Simulation summary

Calculations on a single W adatom on the Cu(111) surface whose outermost layer is one-quarter Ni with r2SCAN+rVV10 (remark: not checked against measurements; the added element's arrangement is assumed) yield an Ed (hopping, easiest direction) of 0.699 eV and an exchange diffusion barrier with a surface atom of 0.977 eV. With RPBE, we obtain for one adsorbed Zr atom on an Rh(100) substrate (remark: the same calculation in r2SCAN+rVV10 missed its lab check on barriers) an Ed (hopping, easiest direction) of 0.738 eV.